DFT results

| Compound | Symmetry | System | Functional | Result |
|---|---|---|---|---|
| O$_{8}$PbZr$_{3}$ | I$\bar{4}$2m | neutral missing Zr atom (4-fold site), 24 atoms per supercell | GW (G0W0@r2SCAN) | calculated largest energy gap near the Fermi level 1.727 eV; calculated highest occupied to lowest unoccupied eigenvalue gap 1.727 eV |
| GeS$_{2}$ | I$\bar{4}$2d | Fe replacing Ge, 1 in every 16 substituted | PBE0-1/3 | total magnetization of the cell 4 Bohr magnetons; highest spin moment of any atom 3.661 Bohr magnetons |
| NbCoAl5 | P4/mmm | neutral Co vacancy, 28-atom cell, from the pure elements | rVV10 | ΔE$_{f}$ 1.96 eV |
| Ta4WC5 | - | (100) film, about 14 Å thick ({211} on the underlying cubic axes) | r²SCAN | average DOS within approximately ±0.2 eV of the Fermi level 0.412 states/eV per atom |
| HfRh$_{6}$Sb | P4/mmm | neutral C at an interstitial site, 32 atoms per supercell | r2SCAN-L | average DOS within approximately ±0.4 eV of the Fermi level 0.684 states/eV per atom |
| Ir$_{4}$LaZn$_{8}$ | C2/m | - | r²SCAN | a-axis lattice constant 10.25 Å; unit cell dimension b 8.605 Å; lattice constant c 5.588 Å |
| L12 Pt$_{3}$Sn | Pm$\bar{3}$m | Cu replacing Sn, 1 in every 8 substituted | SevenNet-l3i5 (machine-learned potential) | substitution energy 1.11 eV |
| Ba2Pt3PdGe4 | P-4m2 | neutral Ba vacancy, 30-atom cell | PBEsol | average DOS within approximately ±0.4 eV of the Fermi level 0.538 states/eV per atom |
| Nb$_{2}$RuSi$_{2}$ | C2/m | neutral H at an interstitial site, 30-atom simulation cell, with respect to the elemental phases | PBEsol | ΔE$_{f}$ -0.59 eV |
| CaGa$_{5}$Sc$_{4}$ (110) | P4/mmm | 9.5 Å thick | PET-OMat-S (machine-learned potential) | surface formation energy 0.94 J m-2 |
| Au$_{2}$Co$_{2}$Mn$_{2}$NNi$_{2}$ | Fmmm | - | PBEsol+SOC | average DOS within approximately ±0.4 eV of the Fermi level 0.831 states/eV per atom; highest spin moment of any atom 3.076 Bohr magnetons; max. abs. orbital moment on a single atom 0.041 Bohr magnetons |
| ordered AlAs$_{0.4}$Sb$_{0.6}$ | Cm | - | DD-PBE0 | calculated largest energy gap near the Fermi level 1.520 eV; calculated highest occupied to lowest unoccupied eigenvalue gap 1.520 eV |